| Crystal | Symmetry | Case | Theory | Remark | Result |
|---|---|---|---|---|---|
| HF<sub>2</sub>⁻-mediated aqueous cleavage of the Si-O bond, deposited-SiO<sub>2</sub> cluster model Si(OH)<sub>3</sub>-OC(O)CH<sub>3</sub> | - | associative attack at 1 molar etchant, with 3 more water molecules included explicitly | PBE0-D3(BJ)/SMD//B3LYP-D4 | this method missed its lab check | Gibbs energy of the reactant complex relative to the separated reactants (25 °C) 4.1 kJ/mol; Gibbs energy of the first transition state relative to the separated reactants (Si-F forms and H transfer, 25 °C) 31.8 kJ/mol; Gibbs energy of the intermediate relative to the separated reactants (adduct, 25 °C) -2.1 kJ/mol; Gibbs energy of the second transition state relative to the separated reactants (Si-O breaks and H transfer, 25 °C) 6.8 kJ/mol; Gibbs energy of the product complex relative to the separated reactants (25 °C) -28.7 kJ/mol |
| Si–O bond-breaking reaction of the SiO<sub>2</sub> model cluster Si(OSiH<sub>3</sub>)<sub>3</sub>-OH with HO<sub>2</sub>⁻ (O–O bond retained) in water | - | microsolvated by 3 extra waters, 1 mol/L etchant, associative route, not the most favorable path found | ωB97M-V/SMD//B3LYP-D4 | this method missed its lab check | Gibbs energy barrier at 25 °C (largest rise from the reactants or any minimum reached first) 74.4 kJ/mol |
| transition state for the insertion reaction Ta(CH<sub>3</sub>)<sub>3</sub>Cl<sub>2</sub> + GeH<sub>2</sub> → Ta(GeH<sub>2</sub>CH<sub>3</sub>)(CH<sub>3</sub>)<sub>2</sub>Cl<sub>2</sub> in the gas phase | - | singlet-state reaction | ωB97X-D3(BJ) | - | Ta-C distance (breaking bond) 2.19 Å; Ta-C Mayer bond order (breaking bond) 1.04; Ta-Ge distance (forming bond) 3.35 Å; Ta-Ge Mayer bond order (forming bond) 0.18; Ge-C distance (forming bond) 2.87 Å; Ge-C Mayer bond order (forming bond) 0.10 |
| hydroxylated monoclinic HfO2(-111), with 2.3 terminal OH and 2.3 bridging OH per nm² | - | reaction O-H* + GeI4 → O-GeI3* + HI (first ligand exchange), 1.31 nm² cell | HSE06-D3(BJ)//r2SCAN+rVV10 | r2SCAN+rVV10 missed its lab check on barriers; the saddle may be that of another motion | activation barrier (from an intermediate) 0.44 eV; transition-state energy (relative to the separated reactants) -1.12 eV; reverse barrier (from an intermediate) 0.54 eV; overall barrier (largest rise from any state to a later one, desorption included) 1.03 eV |
| hydrolytic cleavage of the scandium–nitrogen bond of the ScN model compound ScF<sub>2</sub>(H<sub>2</sub>O)-NHSc(OH)<sub>2</sub>(H<sub>2</sub>O) by H<sub>3</sub>O⁺ in aqueous acid | - | with 3 extra water molecules treated explicitly, 1 mol L⁻¹ etchant, via hydrolysis | LC-ωPBE-D3(BJ)/SMD//B3LYP-D4 | this method missed its lab check; includes the metal's uptake of water; the metal may hold too few waters; forms with a further bridge, which can be much lower, were left out | Gibbs energy of the reactant complex relative to the separated reactants (25 °C) -122.0 kJ/mol; Gibbs energy of the transition state relative to the separated reactants (Sc-N breaks and H transfer, 25 °C) -65.2 kJ/mol; Gibbs energy of the product complex relative to the separated reactants (25 °C) -168.9 kJ/mol |
| [Ti(SO<sub>4</sub>)(H<sub>2</sub>O)<sub>5</sub>]+ (solvent: water) | - | octahedral, doublet, ligand bound by 1 sulfuryl O; ligand, in any protonation state: sulfate | B3LYP-D4/C-PCM with no outer waters | - | highest harmonic wavenumber 3816 cm-1 |
| amorphous 1:3:6 indium-gallium-zinc oxide | - | Zn atom (bonded to 4 O at 1.92 to 2.07 Å), undefected host, quenched structure no. 7 | r2SCAN with semicore states | such values missed their lab check; a learned potential made the glass | quadrupole coupling C_Q of ⁶⁷Zn 26.6 MHz |
| a 4-atom Mn cluster on bare β-Si3N4(0001) | - | unreacted with the surface | HSE06+D3(BJ)//r2SCAN+rVV10 | the same calculation in r2SCAN+rVV10 missed its lab check; an atom lies within the surface; its magnetic state differs between methods; the surface is metastable, as it has a lower form; the flat form isn't level | energy of the heaped or upright form less the flat-lying form 0.62 eV |
| gallium zinc oxide (amorphous, 5 Ga per 1 Zn) | - | O atom (bonded to 2 Ga and 1 Zn; 3.57 Å from the defect) at interstitial H (charge -1; as a hydroxyl; nearest metals Ga at 2.3 Å, Ga at 2.6 Å, Ga at 2.7 Å, Zn at 3.0 Å and Ga at 3.2 Å) | r2SCAN meta-GGA | not checked against measurements; a learned potential made the glass; metals trap two of the electrons; includes a lasting rearrangement of the glass; without the cell's charged background, about 0.2 eV higher per unit of positive charge; with the core hole its sign may differ | initial-state O 1s binding-energy shift (relative to its element's mean in the defect-free film) 0.15 eV; initial-state O 1s binding-energy shift (relative to the same atom without the defect) -0.17 eV |
| Si<sub>0.5</sub>Ge<sub>0.5</sub>(100) with OH and H coadsorbed at the Si and Ge sites, respectively, of every dimer, on alternate sides of the row | - | surface O atom (bonded to Si and Ge; 1.3 Å below the adsorbate-free surface's top heavy atom) beside reacted F2 (split into 2 × F (on Si)), areal coverage of 0.82 per square nanometer | HSE06 ΔSCF on r2SCAN+rVV10 geometries | one random arrangement of the alloy; other products may be lower | core-level O 1s binding energy (from the vacuum level of the adsorbate-free surface, calibrated to one measured line) 535.18 eV |
| Ta(NtBu)(NEt2)3 adsorbed on fluorinated bixbyite In2O3(111), with 3.4 bridging F per nm² | - | associative (non-dissociative) adsorption at 0.56 nm⁻² | r2SCAN+rVV10 | not checked against measurements; a bond of the surface opens | adsorption energy (negative if bound) -1.83 eV |
| Si vacancy with N in place of C beside it near the interface of nitrided SiO2 on the polar faces of 4H-SiC | - | 3.2 Å into 4H-SiC from interface 1, Si face (0001) of 4H-SiC against nitrided SiO<sub>2</sub> | r2SCAN meta-GGA | one site in one model; the defect moves or rebonds away from this site; its rebonding leaves an atom further out short of a bond; a broken-symmetry spin state; the same calculation in HSE06 missed its lab check | transition level above valence band of 4H-SiC (+2/0) 0.10 eV |
| low-cristobalite SiO<sub>2</sub>(101) (single-silanol coverage: 4.9 nm⁻²) | - | band of the Si-O stretch of OH bonded to Si (mixed with the motion of the slab's own bonds; the higher in wavenumber of 2 such; 2 modes per cell) at the reacting site after the step O-SiMe3* + SiH2Cl2 → O-SiH2Cl* + SiMe3Cl (earlier: SiMe3(NMe2) binds at O-H and loses NMe2 as HNMe2), A<sub>cell</sub> = 1.6 nm² | r2SCAN+rVV10 | not checked against measurements; the product may have lower forms | infrared intensity (per cell, field normal to the surface) 77 km/mol |
| 4H-silicon carbide | - | boron–magnesium defect pair (B<sub>Si</sub>–Mg<sub>Si</sub>), 4H polytype, charge -2, spin 1/2, on the quasi-cubic site of Si and the quasi-cubic site of Si, about C1 symmetry, nucleus: Si with 4 C at 1.87 to 1.90 Å, 1.87 Å from the atom with the most spin | DD-PBE0 on HSE06 geometries | - | net spin on the atom (in its Voronoi cell) 0.007 electrons |
| disilicon dinitride oxide | Cmc2<sub>1</sub> | germanium incorporated on the silicon sublattice (Ge<sub>Si</sub>), net magnetization 1 μB (q = -1), 0 μB (q = -2) | r2SCAN + one-dimensional multiphonon theory with HSE06 coupling | one charge is never the lowest (negative U); it has rearranged away from the named sites; the same atoms are lower as another defect; one vibration describes it poorly; depends on where the coupling is taken; such values missed their lab check badly, and real capture can be far faster | direct multiphonon capture cross-section at 300 K (electron capture at charge -1) 8.7e-22 cm² |
| indium zinc oxide (amorphous, 1 In per 2 Zn) | - | O atom (bonded to 1 In and 3 Zn; 2.70 Å from the defect) at an O vacancy holding one H (charge -1; as H on metal; the missing O was bonded to 2 In and 2 Zn; nearest metals Zn at 1.9 Å, In at 2.1 Å, In at 2.3 Å, Zn at 2.7 Å and Zn at 3.2 Å) | r2SCAN meta-GGA | not checked against measurements; a learned potential made the glass; it may ionize in a larger cell; metals trap two of the electrons, and in HSE06 such forms are almost never as stable as charge +1; without the cell's charged background, about 0.2 eV higher per unit of positive charge; with the core hole its sign may differ | initial-state O 1s binding-energy shift (relative to its element's mean in the defect-free film) 0.44 eV; initial-state O 1s binding-energy shift (relative to the same atom without the defect) 0.04 eV |
| an As vacancy near the interface of pseudomorphic In0.5Al0.5As on In0.5Ga0.5As(001) | - | 5.1 Å into the In0.5Al0.5As from interface 1, at a site bonded to 2 Al + 2 In | TASK | one site in one model; the same calculation in HSE06 missed its lab check | transition level above valence band of In0.5Ga0.5As (+1/-1) 0.67 eV |
| gas-phase addition MoO2Br2 + SiH3N(CH3)2 → MoO(N(CH3)2)(SiH3O)Br2 | - | - | transition-state theory with Eckart tunneling on PBE0-D3(BJ)//ωB97X-D3(BJ) | not checked against measurements; may be far slower at low pressure | log10 of the rate constant in cm³ molecule⁻¹ s⁻¹ (100 °C, high-pressure limit) -18.7; log10 of the rate constant in cm³ molecule⁻¹ s⁻¹ (200 °C, high-pressure limit) -18.2; log10 of the rate constant in cm³ molecule⁻¹ s⁻¹ (300 °C, high-pressure limit) -17.9; log10 of the rate constant in cm³ molecule⁻¹ s⁻¹ (400 °C, high-pressure limit) -17.7 |
| argutite (germania) | - | arsenic–arsenic defect pair (As<sub>Ge</sub>–As<sub>Ge</sub>), charge +1, spin 1/2, about C2v symmetry, nucleus: O with 2 Ge at 1.87 to 1.88 Å and 1 As at 1.94 Å, 1.94 Å from the atom with the most spin, mean of 2 alike | HSE06 hybrid DFT | this charge is never the stable one | isotropic ¹⁷O hyperfine coupling a -116 MHz; axial ¹⁷O hyperfine coupling b (A∥ = a + 2b) -11.6 MHz; quadrupole coupling eQVzz/h of ¹⁷O 8.30 MHz; field-gradient asymmetry η 0.25; net spin on the atom (in its Voronoi cell) 0.075 electrons; net s spin on the atom (in its PAW sphere) 0.013 electrons |
| amorphous In-Ga-Zn oxide (In:Ga:Zn = 3:2:1) | - | O atom (bonded to 3 In; 3.66 Å from the defect) at an O vacancy (charge +2; the missing O was bonded to 4 In; nearest metals In at 2.3 Å, In at 2.5 Å, In at 2.6 Å, In at 2.9 Å and In at 3.2 Å) | r2SCAN meta-GGA | such values missed their lab check; a learned potential made the glass | quadrupole coupling C_Q of ¹⁷O 5.14 MHz; field-gradient asymmetry η 0.29 |
| amorphous In-Zn oxide (In:Zn = 5:1) | - | In atom (bonded to 6 O at 2.04 to 2.49 Å), defect-free, quenched sample 7 | r2SCAN with semicore states | such values missed their lab check, which had only other elements; a learned potential made the glass | quadrupole coupling C_Q of ¹¹⁵In -302 MHz |
| TiN(111) slab capped by a complete O plane in place of the next N plane, with one O–H bond per three capping O atoms | - | C atom (in C12H35HfN4; bonded to 2 H, N and C; one of 4 alike) of reacted Hf(NEtMe)4 (turned into C12H35HfN4 (with H3 from the slab, on O)), areal coverage of 0.62 per square nanometer | r2SCAN on r2SCAN+rVV10 geometries | an idealized termination; other products may be lower; the hole is probably overscreened in this small cell | Bader charge of C (with the core hole, counting its charge) -0.79 e; adsorbate's gain of Bader electrons with the core hole (which overstates the charge transfer) 0.54 |
| tetragonal (P42/nmc) Hf0.5Zr0.5O2 with Ca on 3.12% of the cation sites and Ta on 6.25% of the cation sites | - | stress-free, one quasi-random Zr15Hf14Ta2CaO64 cell | DFT (PBEsol) | not checked against measurements; the tetragonal cell is distorted, and is tetragonal only on average | shortest edge of the pseudocubic cell 5.081 Å; middle edge of the pseudocubic cell 5.087 Å; longest edge of the pseudocubic cell 5.149 Å |
| ZrF<sub>4</sub> (bulk) | C2/c | etch reaction ZrF4(s) + 2 Hacnac(g) → ZrF2(acnac)2(g) + 2 HF(g) (acnac = 4-iminopent-2-en-2-olate) | HSE06-D3(BJ)//r2SCAN+rVV10 | only r2SCAN+rVV10 has a lab check's verdict | overall reaction energy per atom removed 2.19 eV |
| wurtzite gallium nitride | - | manganese–hydrogen defect pair (Mn<sub>Ga</sub>–H<sub>i</sub>), charge +1, spin 2, about Cs symmetry, nucleus: Ga with 4 N at 1.94 to 1.97 Å, 3.34 Å from the atom with the most spin, mean of 2 alike | DD-PBE0 on HSE06 geometries | the isotropic part lacks core polarization | isotropic ⁶⁹Ga hyperfine coupling a 22.0 MHz; axial ⁶⁹Ga hyperfine coupling b (A∥ = a + 2b) 1.25 MHz |
| α-AlF3(01-12) at its sixfold site | - | reaction Al* + 3 F* + 3 SiCl4(g) → Al vacancy + AlCl3(g) + 3 SiFCl3(g) at a top Al atom (originally bonded to 6 F), 1.92 nm² cell | HSE06-D3(BJ)//r2SCAN+rVV10 | r2SCAN+rVV10 missed its lab check on which materials etch | overall reaction energy per atom removed 4.46 eV |
| an uncharged 180° domain wall in an NbOI2-type monolayer of NbOCl2 | - | at +4% strain along the metal-oxygen chain axis with the other axis held, started within a pair of chains, two walls per 4 cells | r2SCAN+rVV10 | not checked against measurements; the wall may be at a saddle, and functionals differ widely | wall energy (negative if stripes are preferred) 2.40 meV/Å; wall width (from the steepest gradient between rows) 3.0 Å; peak polar displacement between the walls as a share of the uniform layer's 1 |
| initially bare Nb(110), after adsorbing 9.8 S per nm² | - | reaction 1/2 S2(g) → S(surface), 0.92 nm² cell | RPBE//r2SCAN+rVV10 | r2SCAN+rVV10 missed its lab check; a rebuilt layer, which a real surface needn't reach | mean reaction energy (from zero up to this coverage) -2.99 eV; mean reaction energy (from 6.5 per nm² up to this coverage) -2.21 eV |
| Ti diffusion along the coincidence interface of Mo(001) with TiN(001) | - | matched at 8:9 surface cells, rotated by 45°, TiN strained by -0.7% and -0.7% | r2SCAN meta-GGA | this method missed its lab check; an idealized interface | activation energy including any defect formation (along [010]) 2.37 eV; activation energy including any defect formation (along [-100]) 2.37 eV; activation energy in the easiest direction minus the bulk's -2.19 eV; activation energy in the easiest direction minus the bulk's, plus the segregation energy -2.44 eV |
| monoclinic ZrO2 | P21/c | N on O's site next to Y on Zr's site, charge +1, spin 1/2, on the O site with 3 Zr at a mean 2.09 Å, about C1 symmetry, nucleus: O with 3 Zr at 2.07 to 2.12 Å, 2.71 Å from the atom with the most spin | HSE06 hybrid DFT | - | net p spin on the atom (in its PAW sphere) 0.022 electrons |
| gaseous Ti(NCO)(NMe2)3⁺ | - | doublet, cation of: tris(dimethylamido)(isocyanato)titanium | ωB97X-D3(BJ) | - | zero-point energy 7.070 eV |
| reaction Rh(acac)(cod)* → Rh(cyclo[CH2CH2CHCHCH2CHCHCH])(acac)* + H* on Rh(111) precovered with 7.6 O per nm² | - | 1.57 nm² cell, acac: acetylacetonate, cod: 1,5-cyclooctadiene | harmonic transition-state theory on RPBE//rev-vdW-DF2 | the layer has a lower arrangement that the search missed; the layer rearranges into a higher form than its reference, and a lower one may exist; the search may have missed a lower arrangement of the layer; may be too fast, as any rise to the separated fragments isn't counted | log10 of the reaction probability per collision from the gas (300 °C, if the layer doesn't block it) -37.6 |